Calculated properties

crystal & case & functional & remark & result \\
\hline
free pair of neutral ruthenium and rhodium atoms & different orbitals for different spins, lowest state found & scalar-relativistic MP2 & less sure, as one determinant describes the pair poorly; unlike r2SCAN's & difference between the numbers of majority- and minority-spin electrons at 1.8 Å 1 \\
free pair of neutral scandium and arsenic atoms & different orbitals for different spins, lowest state found & scalar-relativistic r²SCAN & - & difference between the numbers of majority- and minority-spin electrons at 2 Å 0.00; difference between the numbers of majority- and minority-spin electrons at 2.2 Å 0.00 \\
free pair of neutral rubidium and platinum atoms & different orbitals for different spins, lowest state found & scalar-relativistic r²SCAN & - & difference between the numbers of majority- and minority-spin electrons at 0.8 Å 1; difference between the numbers of majority- and minority-spin electrons at 0.9 Å 1; difference between the numbers of majority- and minority-spin electrons at 1 Å 1; difference between the numbers of majority- and minority-spin electrons at 1.1 Å 1; difference between the numbers of majority- and minority-spin electrons at 1.2 Å 1; difference between the numbers of majority- and minority-spin electrons at 1.3 Å 1 \\
an isolated pair of neutral Ca and Hg atoms & lowest electronic state found, spin-unrestricted & scalar-relativistic MP2 & unlike r2SCAN's & difference between the numbers of majority- and minority-spin electrons at 2.2 Å 0.00; difference between the numbers of majority- and minority-spin electrons at 2.4 Å 0.00 \\
free pair of neutral manganese and lutetium atoms & different orbitals for different spins, lowest state found & scalar-relativistic LDA & unlike r2SCAN's & difference between the numbers of majority- and minority-spin electrons at 0.3 Å 0.00; difference between the numbers of majority- and minority-spin electrons at 0.35 Å 0.00; difference between the numbers of majority- and minority-spin electrons at 2 Å 2 \\
free pair of neutral argon and germanium atoms & different orbitals for different spins, lowest state found & scalar-relativistic r²SCAN & - & difference between the numbers of majority- and minority-spin electrons at 0.5 Å 4; difference between the numbers of majority- and minority-spin electrons at 0.6 Å 2; difference between the numbers of majority- and minority-spin electrons at 0.7 Å 2; difference between the numbers of majority- and minority-spin electrons at 0.8 Å 2; difference between the numbers of majority- and minority-spin electrons at 0.9 Å 2; difference between the numbers of majority- and minority-spin electrons at 1 Å 2 \\
free pair of neutral calcium and barium atoms & different orbitals for different spins, lowest state found & scalar-relativistic PBE0 & unlike r2SCAN's & difference between the numbers of majority- and minority-spin electrons at 0.35 Å 4; difference between the numbers of majority- and minority-spin electrons at 1 Å 2; difference between the numbers of majority- and minority-spin electrons at 3.25 Å 0.00 \\
free pair of neutral nitrogen and antimony atoms & different orbitals for different spins, lowest state found & scalar-relativistic r²SCAN & - & difference between the numbers of majority- and minority-spin electrons at 0.45 Å 2; difference between the numbers of majority- and minority-spin electrons at 0.5 Å 2; difference between the numbers of majority- and minority-spin electrons at 0.6 Å 2; difference between the numbers of majority- and minority-spin electrons at 0.7 Å 2; difference between the numbers of majority- and minority-spin electrons at 0.8 Å 2; difference between the numbers of majority- and minority-spin electrons at 0.9 Å 2 \\
free pair of neutral phosphorus and germanium atoms & different orbitals for different spins, lowest state found & scalar-relativistic r²SCAN & - & difference between the numbers of majority- and minority-spin electrons at 1.1 Å 1; difference between the numbers of majority- and minority-spin electrons at 1.2 Å 1; difference between the numbers of majority- and minority-spin electrons at 1.3 Å 1; difference between the numbers of majority- and minority-spin electrons at 1.4 Å 1; difference between the numbers of majority- and minority-spin electrons at 1.5 Å 1; difference between the numbers of majority- and minority-spin electrons at 1.6 Å 1 \\
free pair of neutral titanium and chromium atoms & different orbitals for different spins, lowest state found & scalar-relativistic LDA & unlike r2SCAN's & difference between the numbers of majority- and minority-spin electrons at 0.2 Å 0.00; difference between the numbers of majority- and minority-spin electrons at 0.7 Å 0.00; difference between the numbers of majority- and minority-spin electrons at 1.3 Å 0.00 \\
free pair of neutral lithium and antimony atoms & different orbitals for different spins, lowest state found & scalar-relativistic r²SCAN & - & difference between the numbers of majority- and minority-spin electrons at 0.1 Å 0.00; difference between the numbers of majority- and minority-spin electrons at 0.125 Å 0.00; difference between the numbers of majority- and minority-spin electrons at 0.15 Å 0.00; difference between the numbers of majority- and minority-spin electrons at 0.2 Å 0.00; difference between the numbers of majority- and minority-spin electrons at 0.25 Å 0.00; difference between the numbers of majority- and minority-spin electrons at 0.3 Å 0.00 \\
free pair of neutral magnesium and tin atoms & different orbitals for different spins, lowest state found & scalar-relativistic r²SCAN & - & difference between the numbers of majority- and minority-spin electrons at 0.5 Å 0.00; difference between the numbers of majority- and minority-spin electrons at 0.6 Å 0.00; difference between the numbers of majority- and minority-spin electrons at 0.7 Å 0.00; difference between the numbers of majority- and minority-spin electrons at 0.9 Å 2; difference between the numbers of majority- and minority-spin electrons at 1 Å 2; difference between the numbers of majority- and minority-spin electrons at 1.1 Å 2 \\
free pair of neutral germanium and tin atoms & different orbitals for different spins, lowest state found & scalar-relativistic r²SCAN & - & difference between the numbers of majority- and minority-spin electrons at 1.5 Å 0.00; difference between the numbers of majority- and minority-spin electrons at 1.6 Å 0.00; difference between the numbers of majority- and minority-spin electrons at 1.8 Å 0.00; difference between the numbers of majority- and minority-spin electrons at 2 Å 2; difference between the numbers of majority- and minority-spin electrons at 2.2 Å 2 \\
free pair of neutral tin and lutetium atoms & different orbitals for different spins, lowest state found & scalar-relativistic r²SCAN & - & difference between the numbers of majority- and minority-spin electrons at 2.6 Å 3 \\
free pair of neutral oxygen and ruthenium atoms & different orbitals for different spins, lowest state found & scalar-relativistic PBE0 & unlike r2SCAN's & difference between the numbers of majority- and minority-spin electrons at 0.6 Å 0.00; difference between the numbers of majority- and minority-spin electrons at 1.3 Å 0.00 \\
free pair of neutral potassium and palladium atoms & different orbitals for different spins, lowest state found & scalar-relativistic r²SCAN & - & difference between the numbers of majority- and minority-spin electrons at 2 Å 1; difference between the numbers of majority- and minority-spin electrons at 2.2 Å 1 \\
free pair of neutral hafnium and osmium atoms & different orbitals for different spins, lowest state found & scalar-relativistic LDA & unlike r2SCAN's & difference between the numbers of majority- and minority-spin electrons at 0.8 Å 0.00 \\
free pair of neutral titanium and molybdenum atoms & different orbitals for different spins, lowest state found & scalar-relativistic Hartree-Fock & unlike r2SCAN's & difference between the numbers of majority- and minority-spin electrons at 0.45 Å 0.00; difference between the numbers of majority- and minority-spin electrons at 0.8 Å 2; difference between the numbers of majority- and minority-spin electrons at 1.4 Å 2; difference between the numbers of majority- and minority-spin electrons at 1.5 Å 2 \\
an isolated pair of neutral Mg and Fe atoms & lowest electronic state found, spin-unrestricted & scalar-relativistic PBE0 & unlike r2SCAN's & difference between the numbers of majority- and minority-spin electrons at 1 Å 0.00 \\
free pair of neutral boron and manganese atoms & different orbitals for different spins, lowest state found & scalar-relativistic PBE0 & unlike r2SCAN's & difference between the numbers of majority- and minority-spin electrons at 1.5 Å 2 \\
free pair of neutral iron and hafnium atoms & different orbitals for different spins, lowest state found & scalar-relativistic r²SCAN & spin-contaminated, so the true ground state's may differ & difference between the numbers of majority- and minority-spin electrons at 0.3 Å 0.00; difference between the numbers of majority- and minority-spin electrons at 0.8 Å 0.00; difference between the numbers of majority- and minority-spin electrons at 1.1 Å 0.00; difference between the numbers of majority- and minority-spin electrons at 1.2 Å 0.00; difference between the numbers of majority- and minority-spin electrons at 1.3 Å 0.00 \\
free pair of neutral scandium and niobium atoms & different orbitals for different spins, lowest state found & scalar-relativistic Hartree-Fock & unlike r2SCAN's & difference between the numbers of majority- and minority-spin electrons at 2 Å 4 \\
free pair of neutral helium and titanium atoms & different orbitals for different spins, lowest state found & scalar-relativistic r²SCAN & - & difference between the numbers of majority- and minority-spin electrons at 0.05 Å 6; difference between the numbers of majority- and minority-spin electrons at 0.07 Å 6; difference between the numbers of majority- and minority-spin electrons at 0.1 Å 6; difference between the numbers of majority- and minority-spin electrons at 0.125 Å 4; difference between the numbers of majority- and minority-spin electrons at 0.15 Å 4; difference between the numbers of majority- and minority-spin electrons at 0.2 Å 4 \\
an isolated pair of neutral Cs and La atoms & lowest electronic state found, spin-unrestricted & scalar-relativistic LDA & unlike r2SCAN's & difference between the numbers of majority- and minority-spin electrons at 1.5 Å 2; difference between the numbers of majority- and minority-spin electrons at 1.6 Å 2; difference between the numbers of majority- and minority-spin electrons at 1.8 Å 2; difference between the numbers of majority- and minority-spin electrons at 2.8 Å 2; difference between the numbers of majority- and minority-spin electrons at 3 Å 2 \\
an isolated pair of neutral In and Lu atoms & lowest electronic state found, spin-unrestricted & scalar-relativistic ωB97M-V & unlike r2SCAN's & difference between the numbers of majority- and minority-spin electrons at 0.6 Å 4; difference between the numbers of majority- and minority-spin electrons at 1.1 Å 2; difference between the numbers of majority- and minority-spin electrons at 1.4 Å 2 \\
an isolated pair of neutral F and Pb atoms & lowest electronic state found, spin-unrestricted & scalar-relativistic Hartree-Fock & unlike r2SCAN's & difference between the numbers of majority- and minority-spin electrons at 0.35 Å 3; difference between the numbers of majority- and minority-spin electrons at 0.7 Å 3; difference between the numbers of majority- and minority-spin electrons at 1.1 Å 3 \\
free pair of neutral cadmium and tantalum atoms & different orbitals for different spins, lowest state found & scalar-relativistic MP2 & unlike r2SCAN's & difference between the numbers of majority- and minority-spin electrons at 2.8 Å 3 \\
free pair of neutral zinc and xenon atoms & different orbitals for different spins, lowest state found & scalar-relativistic r²SCAN & - & difference between the numbers of majority- and minority-spin electrons at 1.4 Å 0.00; difference between the numbers of majority- and minority-spin electrons at 1.5 Å 0.00; difference between the numbers of majority- and minority-spin electrons at 1.6 Å 0.00; difference between the numbers of majority- and minority-spin electrons at 1.8 Å 0.00; difference between the numbers of majority- and minority-spin electrons at 2 Å 0.00; difference between the numbers of majority- and minority-spin electrons at 2.2 Å 0.00 \\
free pair of neutral silver and lanthanum atoms & different orbitals for different spins, lowest state found & scalar-relativistic r²SCAN & - & difference between the numbers of majority- and minority-spin electrons at 1.5 Å 2; difference between the numbers of majority- and minority-spin electrons at 1.6 Å 2; difference between the numbers of majority- and minority-spin electrons at 1.8 Å 2; difference between the numbers of majority- and minority-spin electrons at 2 Å 2; difference between the numbers of majority- and minority-spin electrons at 2.2 Å 2; difference between the numbers of majority- and minority-spin electrons at 2.4 Å 2 \\
free pair of neutral aluminum and cesium atoms & different orbitals for different spins, lowest state found & scalar-relativistic LDA & unlike r2SCAN's & difference between the numbers of majority- and minority-spin electrons at 0.5 Å 2; difference between the numbers of majority- and minority-spin electrons at 0.8 Å 2; difference between the numbers of majority- and minority-spin electrons at 0.9 Å 2; difference between the numbers of majority- and minority-spin electrons at 1 Å 2 \\
free pair of neutral yttrium and lanthanum atoms & different orbitals for different spins, lowest state found & scalar-relativistic LDA & unlike r2SCAN's & difference between the numbers of majority- and minority-spin electrons at 1 Å 0.00 \\
free pair of neutral hydrogen and gallium atoms & different orbitals for different spins, lowest state found & scalar-relativistic r²SCAN & - & difference between the numbers of majority- and minority-spin electrons at 0.25 Å 2; difference between the numbers of majority- and minority-spin electrons at 0.3 Å 2; difference between the numbers of majority- and minority-spin electrons at 0.35 Å 2; difference between the numbers of majority- and minority-spin electrons at 0.4 Å 2; difference between the numbers of majority- and minority-spin electrons at 0.45 Å 2; difference between the numbers of majority- and minority-spin electrons at 0.5 Å 2 \\